Computed values

amorphous oxide with a metal composition of In:Ga:Zn = 4:1:1, In atom (with a share of the trapped electrons; neighbours O at 2.17, 2.24, 2.39 and 2.42 Å; nearest metal In at 3.04 Å; 3.83 Å from the defect) at interstitial H (charge -1; as a hydroxyl; nearest metals Ga at 2.4 Å, In at 2.6 Å, In at 2.7 Å, In at 2.8 Å and In at 3.2 Å) by r2SCAN (remark: such values missed their lab check, which had only other elements; a learned potential made the glass; metals trap two of the electrons, and in HSE06 such forms are almost never as stable as charge +1; includes a lasting rearrangement of the glass; the sign means little, as η is near 1) -> quadrupole coupling C_Q of ¹¹⁵In 223 MHz, field-gradient asymmetry η 0.88